Crystal & Space group & System & Functional & Remark & Closest Hf···Hf contact [Å] & Minimum interatomic distance r$_{min}$ for Hf-Cu pairs [Å] & Minimum interatomic distance r$_{min}$ for Hf-Al pairs [Å] & Closest Cu···Cu contact [Å] & Minimum interatomic distance r$_{min}$ for Cu-Al pairs [Å] & Closest Al···Al contact [Å] \\
\hline
CuAl$_{2}$ & No. 140 & hafnium atoms randomly occupying aluminum lattice sites, 4% of Al sites, equivalent to 2.9 per 100 total lattice sites & DFT (PBEsol) & many defects may have changed form on relaxing & 3.52 & 2.64 & 2.73 & 2.37 & 2.45 & 2.62 \\